First-principles data

Calculations on a 2D sheet of VCl₃ (vanadium(III) chloride) with r2SCAN+rVV10 yield an ionization energy of 6.65 eV. With hybrid DFT (HSE06), we obtain for chalcopyrite cadmium silicon arsenide [I4̄2d, tetragonal] a theoretical band gap of 1.43 eV. Experimentally, it has a band gap of 1.55 eV (chalcopyrite, at Γ). With rVV10, we obtain for C₄H₉N [P2₁/c, monoclinic] a mean electron mass of 1.28 m_e. Calculations on barium yttrium sodium telluride (BaYNaTe₃) [Cmcm, orthorhombic] with BLYP yield an energy of formation of -1.54 eV/atom. With optB88-vdW, we obtain for strontium tin platinum oxide (Sr₂SnPtO₆) [Fm3̄m, cubic] a reflectance at 589 nm of 18.96 %, a refractive index at 589 nm of 2.536, an extinction coefficient at 589 nm of 0.116, a refractive index at 193 nm of 1.958 and an extinction coefficient at 193 nm of 0.852. Calculations on Ca2Pd4As3Sb [P-4m2] with hybrid DFT (HSE06) (remark: doubtful: it includes the strain energy of another functional's geometry) yield an energy of formation of -0.83 eV/atom. Calculations on vanadium chromium gallium carbide (VCrGaC) [P3m1, trigonal] (P3m1 chemical order, 33% hetero-pairs) with OFR2 yield a density of states within about 0.4 eV of the Fermi level of 0.775 states/eV per atom. Calculations on C₆H₅NO₃ [P2₁/m, monoclinic] (under an applied pressure of 2 GPa) with r2SCAN+D3(BJ)-ATM yield a mean electron mass of 1.70 m_e.